layered hexagonal (held flat) AlN with Ga on 4.17% of the cation sites and Gd on 4.17% of the cation sites, stress-free, one quasi-random Al44Ga2Gd2N48 cell
functional: HSE06 on r2SCAN+rVV10 geometries
remark: not checked against measurements
total energy relative to the wurtzite structure: 243.3 meV per formula unit

a-In-Ga-O (cation ratio In:Ga = 2:1), In atom (with a share of the trapped electrons; neighbours O at 2.24, 2.24, 2.27, 2.35 and 2.36 Å; nearest metal In at 2.97 Å; 2.15 Å from the defect) at an O vacancy (charge 0; the missing O was bonded to 4 In; nearest metals In at 1.6 Å, In at 2.2 Å, In at 2.2 Å, In at 2.6 Å and In at 3.6 Å)
functional: LAK ΔSCF on r2SCAN geometries
remark: not checked against measurements; a learned potential made the glass
In 3d binding energy relative to the average for indium in the defect-free film: 0.04 eV